With DFT (r2SCAN), we obtain for cubic Ni6AuZnN2 [Fm-3m] a density of 10.00 g/cm³, an energy above competing phases of 4 meV/atom, a cohesive energy of 4.34 eV/atom and a states at Fermi level of 0.82 per eV per atom.
With DFT (PBEsol), we obtain for hexagonal Ba3CoN3 [P6_3/m] a density of 5.78 g/cm³ and a states at Fermi level of 0.58 per eV per atom.
With DFT (r2SCAN), we obtain for orthorhombic Fe2SiP [Pmn2_1] (non-spin-polarized) an energy of formation of -0.28 eV/atom.
Calculations on orthorhombic Ca2C3 [Pnnm] with hybrid DFT (HSE06) yield a calculated least direct gap of 2.75 eV.
With DFT (r2SCAN), we obtain for rhombohedral Li3Eu4As3F2 [R3m] (remark: the magnetic order is undecided) a net moment of 2.33 μB/atom.
Calculations on rhombohedral TiTaC2 [R-3m] with r2SCAN+rVV10 yield a net moment of 0.00 μB/atom.
With DFT (r2SCAN), we obtain for LuMnB4 [Cmmm] a largest atomic moment of 1.85 μB, a magnetisation of 0.00 T, a size of the spin polarisation at Fermi level of 0.0 % and a lead of parallel spins over the best other order of -16 meV per magnetic atom.
With LAK, we obtain for hexagonal K3P [P6_3/mmc] a volume of 34.2 Å³/atom.
Calculations on RhCdH [P4/mmm] with DFT (r2SCAN) yield a bulk modulus of 133 GPa.
With DFT (PBE), we obtain for cubic Be2Ge [Fm-3m] a density of 3.88 g/cm³, a cohesive energy of 3.48 eV/atom and a states at Fermi level of 0.11 per eV per atom.
With r2SCAN+rVV10, we obtain for trigonal AgSn3SbTe5 [P3m1] a volume of 31.6 Å³/atom.
Calculations on monoclinic Nb2P5 [C2/m] with DFT (r2SCAN) yield a net moment of 0.00 μB/atom.
With DFT (PBE), we obtain for monoclinic Co2MnS6 [P2_1/c] a calculated band gap of 0.00 eV.
With DFT (r2SCAN), we obtain for Sc2Pt3Ge [P63/mmc] a net moment of 0.00 μB/atom.
With DFT (r2SCAN), we obtain for cubic KInF3 [Fm-3m] a calculated band gap of 2.55 eV.
Calculations on rhombohedral LiRuF6 [R-3] with DFT (PBEsol) yield a width W of the frontier d bands of 0.40 eV, a strongest hopping in the frontier d bands of 0.044 eV and a spread of the frontier d orbitals' levels of 0.02 eV.
Calculations on orthorhombic Cs5Cu2F8 [Immm] with DFT (PBE) yield a density of 3.76 g/cm³, an energy above competing phases of 69 meV/atom and a cohesive energy of 3.55 eV/atom.
Calculations on monoclinic Ra2BiTaO6 [C2] with hybrid DFT (HSE06) yield a volume of 16.5 Å³/atom.
With DFT (r2SCAN), we obtain for orthorhombic Ti2S3 [Cmc2_1] a density of 3.63 g/cm³, an energy above competing phases of -15 meV/atom, a cohesive energy of 5.29 eV/atom and a states at Fermi level of 0.47 per eV per atom. When Ti2S3 (cubic, Fd-3m) is measured, the density is 3.584 g/cm³.
With r2SCAN+U, we obtain for tetragonal Cs5K2Fe2F11 [I4mm] a volume of 20.5 Å³/atom.
Calculations on orthorhombic Cs2RbTaS4 [P2_12_12_1] with hybrid DFT (HSE06) yield an energy of formation of -1.43 eV/atom.
With r2SCAN+rVV10, we obtain for tetragonal Mn2Ni5Pd [I4/mmm] a largest atomic moment of 3.65 μB, a magnetisation of 1.37 T, a size of the spin polarisation at Fermi level of 32 % and a lead of parallel spins over the best other order of 117 meV per magnetic atom.
Calculations on orthorhombic Mn5FeIr2Ge [Pmn2_1] with DFT (r2SCAN) yield an energy of formation of -0.24 eV/atom.
With DFT (r2SCAN), we obtain for orthorhombic HfW2N4 [Pnnm] a calculated band gap of 0.00 eV.
Calculations on monoclinic Mg10Ge2Sb2Te3 [C2] with DFT (PBE) yield an energy of formation of -0.48 eV/atom.
With r2SCAN+rVV10, we obtain for rhombohedral RbTlSe2 [R-3m] a density of 6.20 g/cm³, an energy above competing phases of 111 meV/atom and a cohesive energy of 2.85 eV/atom.
With r2SCAN+rVV10, we obtain for triclinic AgTcF7 [P-1] a net moment of 0.00 μB/atom.
Calculations on orthorhombic V3Rh5 [Amm2] with DFT (r2SCAN) yield a bulk modulus of 251 GPa.
With r2SCAN+rVV10, we obtain for MgPdBr6 [Pnn2] a density of 4.72 g/cm³, an energy above competing phases of 31 meV/atom and a cohesive energy of 2.69 eV/atom.
With r2SCAN+rVV10, we obtain for rhombohedral Tl2SnTe2 [R-3m] a calculated band gap of 0.11 eV.
Calculations on Mn3Nb6O11 [P-3m1] with DFT (r2SCAN) yield an energy of formation of -2.37 eV/atom.
With hybrid DFT (HSE06), we obtain for monoclinic Ag5BiSe4 [P2/m] a calculated least direct gap of 0.53 eV.